We ran r2SCAN on the (02-1) surface of Mg5PtV12O36 in P-1 and found that its surface energy σ is 0.72 J/m². We ran r2SCAN+rVV10 on the Cs2H2N (110) surface in C2, monoclinic and found that its surface energy σ is 0.10 J/m². When the Ni2Pt10TiZn3 (101) surface in P4/mmm, tetragonal is calculated with r2SCAN, the surface energy σ is 1.77 J/m². We ran r2SCAN on the (0001) surface of Na2Li6Ti12B32I in R-3m and found that its surface energy σ is 0.14 J/m². When the Ni7Sn6Zr6 (111) surface in C222, orthorhombic is calculated with r2SCAN, the surface energy σ is 1.90 J/m². We ran r2SCAN+D4 on the BiCuLiS4Sb (110) surface in Pmn2_1, orthorhombic and found that its surface energy σ is 0.46 J/m². When the (301) surface of HfNiAl in Imma (no spin) is calculated with r2SCAN, the surface energy σ is 2.22 J/m². We ran r2SCAN+rVV10 on the La2Sb (001) surface in I4/mmm, tetragonal and found that its surface energy σ is 1.10 J/m². When the Cd8MgS8Te (0001) surface in P-31m, trigonal is calculated with r2SCAN, the surface energy σ is 0.49 J/m². When the Mg2Pt9W (113) surface in P4/mmm, tetragonal is calculated with r2SCAN, the surface energy σ is 1.84 J/m². When the Cd6Hg3Li2Se8SnTe4 (110) surface in P-4, tetragonal is calculated with r2SCAN+rVV10 (remark: may be polar), the surface energy σ is 0.44 J/m². When the B4Hf2N4Zr5 (10-15) surface in P3m1, trigonal is calculated with r2SCAN, the surface energy σ is 2.22 J/m². When the AgAtMg26Se26 (10-14) surface in R3m, rhombohedral is calculated with r2SCAN, the surface energy σ is 0.51 J/m². We ran r2SCAN+rVV10 on the Rb3Se4V (111) surface in Pnma, orthorhombic and found that its surface energy σ is 0.30 J/m². When the ordered Hf0.5Zr0.5O2 (11-1) surface in P-1, triclinic is calculated with r2SCAN, the surface energy σ is 1.41 J/m². When the GeO6Si2 (01-11) surface in P3_2, trigonal is calculated with r2SCAN (remark: may be polar), the surface energy σ is 1.44 J/m². We ran r2SCAN on the AlBaO6SrTa (211) surface in P4/nmm, tetragonal and found that its surface energy σ is 1.29 J/m². When the As5B4Ga (301) surface in C2, monoclinic is calculated with r2SCAN+rVV10, the surface energy σ is 1.36 J/m². When the IrO6Y3 (31-42) surface in R-3, rhombohedral is calculated with r2SCAN+rVV10, the surface energy σ is 1.65 J/m². We ran r2SCAN+rVV10 on the Cd2F6Mg2O (331) surface in Fd-3m, cubic and found that its surface energy σ is 1.09 J/m². We ran r2SCAN on the CoGe2Sm (001) surface in Immm, orthorhombic (no spin) and found that its surface energy σ is 1.33 J/m². When the InMgPd (110) surface in F-43m, cubic is calculated with PBEsol, the surface energy σ is 0.94 J/m². When the (100) face of kyawthuite (BiO4Sb) is calculated with r2SCAN, the surface energy σ is 0.74 J/m². When the GaLaO6SrTi (01-15) surface in R3, rhombohedral is calculated with r2SCAN, the surface energy σ is 1.21 J/m². We ran r2SCAN on the CaCs2O4Si (213) surface in I-4, tetragonal (remark: perhaps lowered by a distortion) and found that its surface energy σ is 0.67 J/m². When the beta-Al2O5Ti (011) surface is calculated with r2SCAN, the surface energy σ is 0.98 J/m². We ran r2SCAN on the Pd2PtZr (001) surface in Cmcm, orthorhombic and found that its surface energy σ is 1.77 J/m². When the (102) surface of TaNbCu2Al2 in Amm2 is calculated with r2SCAN, the surface energy σ is 2.46 J/m². We ran r2SCAN on the (012) surface of Ni2Pb3Bi4 in Pmn21 (no spin) and found that its surface energy σ is 0.21 J/m². We ran r2SCAN+rVV10 on the ordered MgSn0.5Ge0.5As2 (112) surface in I-42m, tetragonal (remark: may be polar) and found that its surface energy σ is 0.85 J/m². We ran r2SCAN on the AlNY2 (110) surface in Cmcm, orthorhombic and found that its surface energy σ is 1.27 J/m². We ran r2SCAN+D4 on the (114) surface of Bi3O2S2I in I4mm and found that its surface energy σ is 0.49 J/m².